Computed values

crystal, space group, case, method, density of states within about 0.4 eV of the Fermi energy [states/eV per atom]
LaCuO3, R-3c, "Mg substituting for La, 1 in 8", PBEsol, 0.269